## gaseous GeMeCl2, name: dichloro(methyl)germanium
binary-encounter-Bethe (BEB) theory on G0W0 levels//ωB97X-D3(BJ) results
remark: not checked against measurements
total electron-impact ionization cross section at 70 eV: 13.6 Å²
total electron-impact ionization cross section at 100 eV: 12.8 Å²
total electron-impact ionization cross section at 200 eV: 9.75 Å²
total electron-impact ionization cross section at 500 eV: 5.51 Å²
total electron-impact ionization cross section at 1000 eV: 3.29 Å²

## the gas-phase protolysis Ta(CH3)(OH)2Cl2 + H2O → Ta(OH)3Cl2 + CH4
ωB97X-D3(BJ) results
reaction entropy at 298 K and 1 bar: -11.3 J/(mol K)
zero-point contribution to the reaction enthalpy: 2.6 kJ/mol

## h-boron nitride [No. 194], C-Mg pair (C_B–Mg_B), at the measured lattice, charge -1, spin 1/2, about C1 symmetry, nucleus: N with 1 C at 1.43 Å and 2 B at 1.44 to 1.51 Å, 1.43 Å from the atom with the most spin
r2SCAN on HSE06 geometries results
remark: this charge is never the stable one; in a test radical the isotropic part was over 25% off the all-electron value
isotropic ¹⁴N hyperfine coupling a: -4.39 MHz
axial ¹⁴N hyperfine coupling b (A∥ = a + 2b): 0.41 MHz

## wz-AlN:Ca,Ge with 16.7% Ca and 16.7% Ge as percentages of all cation sites, fully relaxed, one Al32Ca8Ge8N48 SQS, lowest unconstrained polarization switching pathway found for 48 f.u.
HSE06 on r2SCAN+rVV10 geometries results
remark: not checked against measurements
switching barrier: 57.9 meV per formula unit

## titanium nitride [No. 225], close-packed ledge of type B (triangular microfacet) on the (111) surface, Ti-terminated,, 1 ML step without reconstruction, from vicinal (553) (w_terrace = 11.2 Å), 2nd most stable step-edge termination at mid-range μ in PBEsol, CN_min = 2 (Ti), ΔN_N = −0.33 per period referenced to bulk and terraces
RPBE on rescaled PBEsol geometries results
remark: such dipoles came out smaller than the few measured ones
step dipole moment per period (positive if it lowers the work function): 0.511 D

## post-reaction complex of the ligand exchange TaH2I3 + AlH3 → TaH3I2 + AlH2I in the gas phase, spin multiplicity 1
ωB97M-V//ωB97X-D3(BJ) results
remark: not checked against measurements
enthalpy at 298 K relative to the separated reactants: -169.6 kJ/mol

## ruthenium monosilicide [No. 221], vacancy-assisted Ge migration, replacing silicon, with a silicon-site vacancy as its partner
optB86b-vdW on r2SCAN geometries results
remark: the same calculation in r2SCAN missed its lab check
activation energy of diffusion at a fixed vacancy concentration: 1.71 eV

## CuAu-I ordered In0.5Ga0.5As, Be-vacancy pair (Be_Ga–Vac_As), ordered alloy, lowest-energy configuration for each charge state
HSE06 hybrid DFT results
remark: not checked against measurements
lowest principal value of the elastic dipole (positive if it expands the crystal) (charge +2, Fermi level at the valence band top): 1.3 eV
middle principal value of the elastic dipole (positive if it expands the crystal) (charge +2, Fermi level at the valence band top): 3.0 eV
highest principal value of the elastic dipole (positive if it expands the crystal) (charge +2, Fermi level at the valence band top): 10.8 eV

## silicon, Au-Si pair (Au_Si–Si_i), spin-polarized, total moment 0 μB at charge state +1 and 1 μB at charge state 0
HSE06 hybrid DFT results
remark: it has rearranged away from the named sites; one charge is never the lowest (negative U); from an extrapolated curve; such values missed their lab check
relaxation energy (charge 0, from the geometry of charge +1): 0.18 eV

## amorphous InGaZnO4 of low density (4.75 g/cm³), Zn atom (bonded to 4 O; 3.65 Å from the defect) at an O vacancy (charge +2; the missing O was bonded to 3 In and 1 Ga; nearest metals In at 2.0 Å, In at 2.2 Å, Ga at 2.4 Å, In at 2.8 Å and Zn at 3.6 Å)
r2SCAN meta-GGA results
remark: such values missed their lab check; a learned potential made the glass; includes a lasting rearrangement of the glass
quadrupole coupling C_Q of ⁶⁷Zn: 28.1 MHz
field-gradient asymmetry η: 0.47

## α-cristobalite SiO2(101) with 4.9 single silanols per nm², reaction O-Hf(C5H5)(NMe2)2* + O → O-HfO(C5H5)(NMe2)* + NMe2 (ligand's substitution by a radical; following O-H* + HfCp(NMe2)3 → O-Hf(C5H5)(NMe2)2* + HNMe2; the grafted Hf is bonded to one O of the surface), 1.63 nm² cell
r2SCAN+rVV10 results
computed gap of the thin slab with its surface states (before the step): 4.26 eV
computed gap of the thin slab with its surface states (after the step, with any gaseous product gone): 1.40 eV

## hydroxylated (001) face of anatase-phase TiO2 bearing 4.7 terminal OH groups per square nanometer, O atom (bonded to H and C; accepting an H bond from O, donating 2 H bonds to O) of intact adsorbed acetylacetone (enol), surface coverage 0.78 nm⁻²
HSE06 ΔSCF on r2SCAN+rVV10 geometries results
remark: not checked against measurements; the real surface's full reconstruction is left out
core-level O 1s binding-energy shift (relative to O bonded to H and C in gaseous Hacac): 0.40 eV